Calculated properties

Li2YBiS4 (space group C2/m, No. 12) was studied in revPBE (remark: without LO-TO splitting), where its highest-frequency Γ mode without LO–TO splitting equals 283 cm^-1.
RbLaRu2O6 (space group P4/mmm) (on the lattice of KLaRu2O6) was studied in DFT-LDA, where its density of states N(E) averaged over approximately EF ± 0.2 eV equals 0.737 states/eV per atom and its largest atomic spin magnetic moment equals 0.000 μB.
Within GGA-PBEsol, CdZnW2O8 (space group P2, No. 3) (+2.4% [100] uniaxial strain) is found to have a total energy per atom referenced to zero strain of 2.546 meV/atom and a σ_uniaxial (tensile > 0) of 3.109 GPa.
InBAsP (space group Pmn21, No. 31) (-1.6% equibiaxial strain in (001)) was studied in GGA-PBEsol, where its atomic volume equals 18 A^3/atom.